Calculated properties

| crystal | symmetry | case | functional | result |
|---|---|---|---|---|
| CrGeO4 | P-421m | on the lattice of MoGeO4 | TASK | near-Fermi-level density of states (DOS, window half-width ≈ 0.4 eV) 0.248 states/eV per atom; near-E$_{F}$ spin polarization 99.54 %; largest local magnetic moment (spin contribution) 2.607 μB |
| Sn$_{2}$CuSb$_{3}$ | #9 | at 4 GPa | GGA-PBEsol | near-Fermi-level density of states (DOS, window half-width ≈ 0.4 eV) 0.158 states/eV per atom |